Calculated properties

We ran SCAN0 on Mo3S3Se2Te (space group Cm) (-0.75% isotropic strain within the (001) plane) and found that its calculated band gap is 2.10 eV.